Ir(111), with a quarter layer of O in fcc hollows (2×2), surface Ir atom (bonded to H and 9 Ir, and to Si of the adsorbate; 1.1 Å below the adsorbate-free surface's top heavy atom) beside reacted SiH3(NMe2) (split into C2H7NSi (on Ir and O), H (on Ir) and OH (with O from the slab, with no bond to the surface)), coverage 0.98 per nm² by r2SCAN+rVV10 (remark: other products may be lower) -> bond length d(Ir-H) 1.77 Å, smallest bonded Ir–Ir distance 2.70 Å, max. Ir-Ir bond distance 2.81 Å, d(Ir–Si_ads) 2.32 Å